Q: What does r²SCAN+rVV10 give for face-centered cubic Pt(111) deposited on orthorhombic Si2CN4(100)?
A: The shortest interatomic distance across the interface is 2.03 Å and the interfacial dipole shift is 0.235 eV.

Task: estimate the r²SCAN+rVV10 result for Pm-3n Nb3Pt(111) on C2/m AlNbO4(001).
Answer: shortest interatomic distance across the interface 2.08 Å and interfacial dipole shift 0.287 eV

Task: estimate the r²SCAN+rVV10 result for orthorhombic V3B4(112) deposited on rhombohedral Bi2Se3(0001).
Answer: shortest interatomic distance across the interface 2.00 Å and interfacial dipole shift -0.161 eV

Task: estimate the r²SCAN+rVV10 result for I4/m Ti4O5(101) on R-3m B6P(10-11).
Answer: shortest interatomic distance across the interface 2.21 Å and interfacial dipole shift -2.48 eV

Task: estimate the r²SCAN+rVV10 result for P42/mnm RuO2(101) on Fm-3m Li2O(111).
Answer: shortest interatomic distance across the interface 1.86 Å and interfacial dipole shift 1.52 eV

Task: estimate the r²SCAN+rVV10 result for orthorhombic Ru4Si3(001) deposited on tetragonal Ga2Te5(101).
Answer: shortest interatomic distance across the interface 2.49 Å and interfacial dipole shift -0.573 eV

Task: estimate the r²SCAN+rVV10 result for Fm-3m Al(111) on P3121 AlAsO4(0001).
Answer: shortest interatomic distance across the interface 1.85 Å and interfacial dipole shift 0.583 eV

Q: What does r²SCAN+rVV10 give for orthorhombic CuTe(001) deposited on tetragonal Cu2CdSnS4(001)?
A: The shortest interatomic distance across the interface is 2.85 Å and the interfacial dipole shift is -0.233 eV.

Task: estimate the r²SCAN+rVV10 result for stannite-type Ag2ZnSnS4(001) deposited on sulvanite-type Cu3VSe4(100).
Answer: shortest interatomic distance across the interface 2.30 Å

Q: What does r²SCAN+rVV10 give for trigonal SiO2(10-10) deposited on rhombohedral Sr2NBr(10-14)?
A: The shortest interatomic distance across the interface is 1.66 Å.

Q: What does r²SCAN+rVV10 give for rock-salt NbN(100) deposited on orthorhombic Sr2Ge(100)?
A: The shortest interatomic distance across the interface is 2.50 Å and the interfacial dipole shift is 0.849 eV.

Task: estimate the r²SCAN+rVV10 result for face-centered cubic Al(110) deposited on rhombohedral NaInSe2(10-14).
Answer: shortest interatomic distance across the interface 2.48 Å and interfacial dipole shift 0.0641 eV